{"formula": "bilayer of GaSe-type Ga2SSe (S-Ga-Ga-Se from the bottom) on GaSe-type Ga2SSe (Se-Ga-Ga-S from the bottom) midway between AbbA BaaB and AbbA CbbC stacking", "case": "registry given bottom first, anions in caps", "xc": "DFT-LDA", "remark": "not checked against measurements", "ΔE w.r.t. AbbA BaaB stacking [meV per unit cell]": 14.48, "interlayer separation measured between the facing planes of atoms [Å]": 3.130}
{"formula": "α-cristobalite SiO₂(101) with 2.4 OSi(CH3)3 nm⁻² and 2.4 OH nm⁻²", "case": "reaction O-H* + AlMe3 → O-AlMe2* + CH4 (first ligand exchange), calculated in a cell of 1.63 square nanometers", "xc": "transition-state theory on rev-vdW-DF2//r2SCAN+rVV10", "remark": "r2SCAN+rVV10 missed its lab check on barriers", "log10 of the rate constant (s⁻¹) for reaction from the adsorbed state at 300 °C": 8.2, "log10 of the rate constant (s⁻¹) for reaction from the adsorbed state at 400 °C": 8.7}
{"formula": "thermal ALD Mo on Mo(111), pulse sequence MoO₂Cl₂ → O₂ → H₂", "case": "doses: 10 Pa for 2 s then 100 Pa for 10 s then 100 Pa for 10 s, with 5 s purges", "xc": "a mean-field microkinetic model on RPBE//rev-vdW-DF2 (worse than guessing on published processes)", "remark": "this model missed its lab check; a real surface may go on oxidising; saturation is unsure, as dense layers rebuild the surface; etching; that may be false, as this functional puts deposition too far uphill; etching may be this functional's error", "net areal density of Mo atoms added per cycle at 400 °C [atoms/nm²]": -4.4}
{"formula": "aqueous conversion of [Hf(H2P2O7)(OH)2(H2O)4] (capped trigonal prismatic, singlet, ligand bound by 1 phosphoryl O, protonated at phosphoryl O ×2) to [Hf(H2P2O7)(OH)2(H2O)3] (pentagonal bipyramidal, singlet, ligand bound by 2 phosphoryl O, protonated at phosphoryl O ×2)", "case": "balanced by liquid water; ligand, in any protonation state: pyrophosphate", "xc": "r2SCAN-D4/SMD//B3LYP-D4 with no outer waters", "remark": "not checked against measurements", "standard free energy change ΔG° at 25 °C [kJ/mol]": -3.3}
{"formula": "an adlayer of N(CH3)2 on Al-terminated D023-ZrAl3(110)", "case": "1.47 nm² cell", "xc": "r2SCAN+rVV10//rev-vdW-DF2", "remark": "not checked against measurements", "coverage-dependent average formation energy per adsorbate, θ = 0.7 nm⁻², relative to CH₄, NH₃ and H₂ in the gas phase [eV]": 0.42, "coverage-dependent average formation energy per adsorbate, θ = 1.4 nm⁻², relative to CH₄, NH₃ and H₂ in the gas phase [eV]": 0.44, "coverage-dependent average formation energy per adsorbate, θ = 2.0 nm⁻², relative to CH₄, NH₃ and H₂ in the gas phase [eV]": 0.44, "coverage-dependent average formation energy per adsorbate, θ = 2.7 nm⁻², relative to CH₄, NH₃ and H₂ in the gas phase [eV]": 0.70, "coverage-dependent average formation energy per adsorbate, θ = 3.4 nm⁻², relative to CH₄, NH₃ and H₂ in the gas phase [eV]": 0.86, "coverage-dependent average formation energy per adsorbate, θ = 4.1 nm⁻², relative to CH₄, NH₃ and H₂ in the gas phase [eV]": 0.97}
{"formula": "zinc-blende CdTe", "sg": "F-43m", "case": "vacancy of Te, net spin 1 μB at charge +1 and 0 μB at charge 0", "xc": "r2SCAN + one-dimensional multiphonon theory with HSE06 coupling", "remark": "one charge is never the lowest (negative U); one vibration describes it poorly; near or past the s-wave limit, so it only shows fast capture; such values missed their lab check badly, and real capture can be far faster", "direct multiphonon electron capture cross-section at 300 K, charge state +1 [cm²]": 2.6e-13}
{"formula": "a-InGaZnO₄ terminated by OH at an areal density of 6.9 nm⁻²", "case": "band of the symmetric Si-O stretch of O bonded to Ga and Si (mixed with the bend of OH bonded to Ga and In; Ga-O stretch of O bonded to Ga and Si; one mode per cell) at the reacting site after the step O-H* + O-SiH3* → (O)2SiH2* + H2 (earlier: SiH3(NiPr2) binds at O-H and loses NiPr2 as HNiPr2), cell covering 1.2 square nanometres", "xc": "r2SCAN+rVV10", "remark": "one small patch, and a learned potential made the glass; the product may have lower forms", "bond length averaged over the stretching bonds [Å]": 1.629, "Cartesian force constant of the bonded pair projected onto the bond axis [eV/Å²]": 26.4, "share of the assigned vibration in the band [%]": 43}
{"formula": "aqueous-phase [Rh(C₅H₇O₂)(H₂O)₄]2+", "case": "octahedral, singlet, ligand bound by 2 carbonyl O; ligand, in any protonation state: acetylacetonate", "xc": "B3LYP-D4/C-PCM with no outer waters", "bond length from Rh to the ligand's carbonyl O [Å]": 1.971, "shortest Rh–OH2 bond length [Å]": 2.050, "longest Rh–OH2 bond length [Å]": 2.094}
{"formula": "OsSi (osmium silicide)", "sg": "Pm3̄m", "case": "freestanding 1.78 nm (111) film, 21-atomic-layer slab, Si termination on both surfaces, 300 K, current ∥ [101̄]", "xc": "PBEsol on rescaled r2SCAN geometries", "remark": "not checked against measurements", "ballistic-limit G/W (chemical potential shift Δμ = -0.2 eV) [G₀/nm]": 13.2, "ballistic-limit G/W (chemical potential shift Δμ = -0.1 eV) [G₀/nm]": 12.9, "ballistic-limit G/W (chemical potential shift Δμ = +0.1 eV) [G₀/nm]": 9.49, "ballistic-limit G/W (chemical potential shift Δμ = +0.2 eV) [G₀/nm]": 8.68}
{"formula": "Zn-doped γ-InSe (space group R3m), 3.12% Zn on the In sublattice, 5.3×10²⁰ cm⁻³", "case": "bulk, neutral dopants in a periodic supercell, site with 3 Se and 1 In neighbors below the layer midplane (along z), pristine r2SCAN+rVV10 lattice constants, 3m site symmetry, SOC neglected", "xc": "LAK on r2SCAN+rVV10 geometries", "remark": "not checked against measurements; another form is close in energy, and other methods may prefer it", "doping-induced valence band edge shift (aligned at the host cores) [eV]": 0.102, "spectral weight retained by the valence band edge [%]": 93, "Zn character at the top of the valence band [%]": 2.2, "CBM shift upon doping, with host-core alignment [eV]": 0.051, "retained spectral weight at the conduction band minimum (CBM) [%]": 99, "Zn share of the CB edge [%]": 0.7}
{"formula": "3C-SiC:Zn (F-43m, 1.56% of C sites, [Zn] = 7.6×10²⁰ cm⁻³)", "case": "neutral dopants on a regular lattice, r2SCAN cell of the dopant-free crystal, SOC off", "xc": "DFT (r2SCAN)", "remark": "not checked against measurements", "calculated ⟨E⟩ − E_v of the minority-spin impurity band in the bandgap [eV]": 1.68, "calculated low-energy edge of the spin-minority impurity band (IB) in the forbidden gap, measured from the VB top [eV]": 1.55, "calculated in-gap impurity band (IB) upper edge for minority spin (VBM = 0) [eV]": 1.89, "electron filling of the in-gap impurity band (minority spin) [%]": 90, "percentage zinc character of the dopant-induced in-gap band in the minority spin channel [%]": 27, "projection of the spin-down (minority) in-gap impurity band onto the atoms adjacent to Zn [%]": 29}
{"formula": "interstitial H near the interface of SiO2 on 4H-SiC(1-100)", "case": "5.6 Å into the amorphous SiO2 from interface 2, bonded to 1 O at charge +1, bonded to 1 O at charge -1", "xc": "DFT (r2SCAN)", "remark": "one site in one model; includes a wider rearrangement of the stack; its rebonding leaves an atom further out short of a bond; involves a charge that breaks a bond of the interface's own; the H stays a proton, with its electrons on the stack's own atoms; not converged with the cell's size; its depth differs with its charge; the same calculation in HSE06 missed its lab check", "U_eff (q = 0) [eV]": -3.00}
{"formula": "Si₂CN₄", "sg": "Aea2", "case": "Sn(Si) defect, μ_Sn = 0 eV and μ_Si = -2.98 eV, referenced to the elements", "xc": "r2SCAN with HSE06 band edges", "remark": "the host itself is unstable; the chemical potentials are unsure; not converged with the cell's size; not checked against measurements", "formation energy at the VBM for charge state 0 [eV]": 1.11, "formation energy at the VBM for charge state -1 [eV]": 4.83, "formation energy at the VBM for charge state -2 [eV]": 8.41, "formation energy with the Fermi level at midgap [eV]": 1.11}
{"formula": "reactant complex of the gas-phase ligand exchange Ni(acac)2 + Al(CH3)2Cl → Ni(acac)Cl + Al(acac)(CH3)2", "case": "triplet; acac: acetylacetonate", "xc": "ωB97X-D3(BJ)", "length of the additional Ni-C bond between the two reactants [Å]": 2.40, "Mayer bond order of the additional Ni–C bond between the two reactants": 0.28, "Hirshfeld charge of the first reactant fragment [e]": 0.23, "summed atomic spin populations Σρ_spin of the reactant 1 fragment": 1.95}
{"formula": "wurtzite GaN", "case": "(Nᵢ–B(Ga)) defect complex, charge -1, Cs symmetry, local vibrational mode: the highest of 10, shared by the defect's N and B", "xc": "DFT (r2SCAN)", "isotopic shift Δν in the harmonic approximation (¹⁰B relative to ¹¹B at the B atom of the defect) [cm-1]": 22.7, "ν_harm(¹⁵N) − ν_harm(¹⁴N) for isotopic substitution of the defect N [cm-1]": -23.0, "Δω_harm (¹⁴N → ¹⁵N, one N at 1.48 Å from the defect N) [cm-1]": -2.8}
{"formula": "gas-phase formation of Rh(OOH)F₅ and HF from RhF₆ and H₂O₂ by protonolysis", "xc": "ωB97X-D3(BJ)", "remark": "spin-contaminated; a ground state's spin is unsure; a species has a lower, rearranged form", "length of the newly formed Rh–O bond in the first product [Å]": 2.10, "Mayer bond order of the new Rh-O bond in the first product": 0.42, "charge on Rh in the first product from Hirshfeld population analysis [e]": 0.87}
{"formula": "zinc-blende GaAs", "case": "Ta(Ga) defect, q = +1, 1 unpaired spin, defect density 1e20 cm⁻³, without phonon-carrier scattering", "xc": "r2SCAN + T-matrix and Boltzmann transport", "remark": "this method missed its lab check on dopants that give free carriers; leaves out scattering by the defect's spin or reorientation; the force constants are rough; sensitive to a small gap between the defect's levels", "average defect scattering rate of 0.5 THz phonons from mass contrast alone [ns⁻¹]": 0.030, "average defect scattering rate of 1 THz phonons from mass contrast alone [ns⁻¹]": 0.80, "average defect scattering rate of 1.5 THz phonons from mass contrast alone [ns⁻¹]": 15, "average defect scattering rate of 2 THz phonons from mass contrast alone [ns⁻¹]": 60, "average defect scattering rate of 3 THz phonons from mass contrast alone [ns⁻¹]": 22, "average defect scattering rate of 4 THz phonons from mass contrast alone [ns⁻¹]": 7.7}
{"formula": "hydroxylated α-Al₂O₃(0001) (15.3 bridging OH/nm²)", "case": "band of the scissor of CH2 bonded to C and Ru (one mode per cell) at the reacting site after the step Ru(dmbd)(CO)3 → Ru(dmbd)(CO)2* + CO (dmbd = 2,3-dimethylbutadiene), cell covering 1.4 square nanometres", "xc": "DFT (PBEsol)", "remark": "not checked against measurements; the product may have lower forms", "IR intensity per cell with the field normal to the surface [km/mol]": 6.6}
{"formula": "InMe3 adsorbed on bare rutile GeO2(110)", "case": "coverage 0.93 per nm², reacted: split into InC2H6 (on O) and CH3 (on Ge), 1 In-C bond opened", "xc": "rev-vdW-DF2//r2SCAN+rVV10", "remark": "not checked against measurements; depends on the slab's thickness", "adsorption energy of the reacted state relative to the gas-phase molecule (negative if exothermic) [eV]": -2.84}
{"formula": "regular O atom (as a self-trapping site) near the interface of amorphous Al2O3 on amorphous InGaZn4O7", "case": "5.6 Å into the amorphous InGaZn4O7 from interface 1, at a site bonded to 1 In + 2 Zn, Fermi level at the VBM of amorphous InGaZn4O7", "xc": "HISS", "remark": "one site in one model; not checked against measurements", "ΔE_f for charge +1 relative to the neutral site as built [eV]": -0.32, "ΔE_f for charge 0 relative to the neutral site as built [eV]": 0.00}
{"formula": "In-Ga-Zn oxide (amorphous, 2:1:3 metal atomic ratio)", "case": "O atom (neighbours Zn at 1.98 Å (which has 4 O), In at 2.05 Å (4 O), In at 2.22 Å (6 O); 2.28 Å from the defect) at an O vacancy (charge +2; the missing O was bonded to 3 In and 1 Zn; nearest metals Zn at 2.1 Å, In at 2.2 Å, In at 2.4 Å, In at 2.6 Å and In at 3.5 Å), smeared by 1 eV, energy axis anchored to the peak position measured for ZnO", "xc": "r2SCAN with half a core hole", "remark": "such values missed their lab check; a learned potential made the glass; includes a lasting rearrangement of the glass", "rising-edge energy at 0.25 Mb in the O K-edge absorption spectrum [eV]": 530.94, "O K-edge XAS intensity-weighted average energy (IWAE, 528–548 eV) [eV]": 538.15, "photon energy of the 1st of 4 absorption maxima at the oxygen K edge [eV]": 532.3, "O K-edge XAS peak position (peak 2 of 4) [eV]": 534.4, "O K-edge XANES peak position (peak 3 of 4) [eV]": 539.8, "oxygen K-edge absorption peak energy (4th of 4 peaks) [eV]": 545.4}
{"formula": "bilayer of GaSe-type GaInS2 (S-Ga-In-S from the bottom) on PtSe2 sliding from AbC AbbA to AbC BccB stacking", "case": "stacking sequence read from the bottom up, capital letters denote anions, lattice-matched by strain", "xc": "optB86b-vdW", "remark": "not checked against measurements; sensitive to the choice of valence shells", "interlayer binding energy (in AbC AbbA stacking) [meV/Å²]": 20.53, "ΔE_slide out of AbC AbbA stacking [meV per unit cell]": 25.12, "sliding barrier normalized by interface area, starting from AbC AbbA stacking [meV/Å²]": 2.100, "ΔE_slide out of AbC BccB stacking [meV per unit cell]": 12.88, "peak interlayer shear stress (out of AbC AbbA stacking) [MPa]": 486}
{"formula": "wurtzite AlN", "case": "Co(Al) defect, charge -2, spin 1, about C1 symmetry, nucleus: N with 3 Al at 1.81 to 1.82 Å and 1 Co at 2.11 Å, 2.11 Å from the atom with the most spin", "xc": "DD-PBE0 on HSE06 geometries", "remark": "the sign means little, as η is near 1", "¹⁴N nuclear quadrupole coupling constant [MHz]": -0.37}
{"formula": "In-Ga-Zn oxide (amorphous, 1:2:1 metal atomic ratio)", "case": "O atom (bonded to 1 In and 2 Ga; 2.89 Å from the defect) at an O vacancy holding one H (charge -1; as H on metal; the missing O was bonded to 2 In and 1 Ga; nearest metals Zn at 1.6 Å, Ga at 1.7 Å, In at 2.3 Å, In at 2.5 Å and In at 3.7 Å)", "xc": "DFT (r2SCAN)", "remark": "not checked against measurements; a learned potential made the glass; metals trap two of the electrons, and in HSE06 such forms are almost never as stable as charge +1; without the cell's charged background, about 0.2 eV higher per unit of positive charge; with the core hole its sign may differ", "O 1s binding energy shift in the initial-state approximation, relative to the O mean in the pristine film [eV]": -0.22, "initial-state chemical shift of the O 1s XPS binding energy from the same atom's defect-free value [eV]": -0.01}
{"formula": "F-43m ZnTe containing 2.8×10²⁰ cm⁻³ of Sb_Te defects (1.56% of Te sites)", "case": "neutral dopants in a periodic supercell, lattice constants fixed at the undoped r2SCAN+rVV10 values, without SOC", "xc": "DFT (r2SCAN)", "remark": "not checked against measurements; the mass is rough, as the band is strongly mixed", "band velocity at E_F normalised to the undoped value after correction for band folding by the dopant array": 0.87}
{"formula": "hexagonal La₂O₃, clean (0001) surface", "case": "ordered monolayer of the phosphonic acid C6H7O3P (R-PO(OH)2 → RPO3H* + H*, R = phenyl, H* on a surface anion), 3.74 molecules/nm², 2 per cell", "xc": "optB88-vdW on rev-vdW-DF2 geometries", "remark": "this kind of calculation missed its lab check; such changes were mostly too negative; protons moved, so the layer isn't quite the equation's product; includes a rearrangement of the surface", "change in work function after coating, taken as the vacuum-level step with band bending neglected [eV]": -0.24}
{"formula": "Al₈Mo₃ intermetallic", "sg": "C2/m", "case": "(v(Al)–Oᵢ) defect complex, Al vacancy at the 4i site, nearest neighbor Mo at 2.55 Å, β = 101°", "xc": "LAK + defect scattering theory", "remark": "not checked against measurements; only the initial slope, as a whole at.% may add far less; may not be converged with the cell's size", "direction-averaged residual resistivity per atomic percent in the dilute limit [μΩ cm per at.%]": 3950}
{"formula": "HfZrO4", "sg": "Pc", "case": "Al on Zr's site next to W on Hf's site, an ordered alloy, in its lowest form at each charge", "xc": "hybrid DFT (HSE06)", "remark": "the supercell may bias an open shell's anisotropy; not checked against measurements", "minimum principal component of the elastic dipole tensor for q = 0 (positive = expansive) [eV]": -18.1, "second-largest principal component of the elastic dipole tensor for charge state 0 (positive if the defect expands the lattice) [eV]": -10.4, "maximum eigenvalue of the elastic dipole tensor P_ij for q = 0 (positive = expansive) [eV]": -6.0}
{"formula": "oxygen vacancy near the a-Al₂O₃/a-InGa₃Zn₂O₈ interface", "case": "2.0 angstroms inside the Al₂O₃ (amorphous) from interface 1", "xc": "DFT (r2SCAN)", "remark": "one site in one model; one charge is only metastable; the defect moves or rebonds away from this site; an unsure charge correction; a lower structure may be missing; the same calculation in HSE06 missed its lab check", "E(+2/+1) − E_V, with E_V of amorphous InGa₃Zn₂O₈ [eV]": 3.86, "E(+2/0) − E_V, with E_V of amorphous InGa₃Zn₂O₈ [eV]": 2.76}
{"formula": "cubic In₂O₃", "case": "(Zn(In)–Al(In)) defect complex, charge 0, spin 1/2, on the In site with 6 O at a mean 2.18 Å and the In site with 6 O at a mean 2.19 Å, about C1 symmetry, nucleus: Al with 6 O at 1.91 to 2.02 Å, part of the defect, 1.99 Å from the atom with the most spin", "xc": "hybrid DFT (HSE06)", "remark": "a lower, rearranged state exists; the isotropic part lacks core polarization", "a_iso(²⁷Al) [MHz]": -19.3, "b(²⁷Al) = (A_∥ − A_iso)/2 [MHz]": 0.88}
{"formula": "(2×2)-O/Ru(0001) (0.25 ML, hcp hollow)", "case": "C atom (in C13H17HfO; bonded to 3 H and C; 1.7 Å above the adsorbate-free surface's top heavy atom) of reacted Hf(MeCp)2Me(OMe) (split into C13H17HfO (on O) and CH3 (on Ru)), coverage = 0.57/nm2", "xc": "RPBE ΔSCF on r2SCAN+rVV10 geometries", "remark": "not checked against measurements; other products may be lower", "core-level C 1s binding-energy shift (relative to C bonded to 3 H and C in gaseous Hf(MeCp)2Me(OMe), after adding the adsorbate-free surface's work function) [eV]": -0.90}
{"formula": "1H-NbS₂ monolayer, free-standing, with one top-side S point vacancy and one Re atom", "xc": "RPBE on rev-vdW-DF2 geometries", "remark": "not checked against measurements", "activation energy for penetration of the sheet from its lowest-energy site [eV]": 1.73}